| crystal | system | functional | result |
|---|---|---|---|
| Ge(111):H | reaction SiH2Cl2(g) + H* → SiH2Cl* + HCl(g) (exchange with a surface group; the two bonds swap partners) at a surface Ge atom, lateral cell area of 1.25 nm² | r²SCAN+rVV10 | length of the new Si-Ge bond in the product 2.37 Å |
| otherwise H-terminated Si(001)-(2×1) with rebonded SB steps | reaction SiHCl3(g) → SiHCl2* + Cl* (dissociative adsorption) at two neighbouring rebonded atoms at a step's foot (bare Ge and bare Ge), lateral cell area of 4.73 nm² | r²SCAN+rVV10 | length of the new Si-Ge bond in the product 2.38 Å; length of the new Cl-Ge bond in the product 2.19 Å |